- K$_{2}$O [No. 62]: r2SCAN meta-GGA bulk modulus 29 GPa
- AgAuSe [No. 62]: r²SCAN+rVV10 volume 22 Å³ per atom